First-principles data

Calculations on SiHI2* on Si-terminated PtSi(011) (setting with b < a < c) with optB88-vdW//rev-vdW-DF2 (remark: the same calculation in rev-vdW-DF2 missed its lab check) yield a formation energy w.r.t. HI(g) + SiH4(g) + H2(g) of -2.72 eV.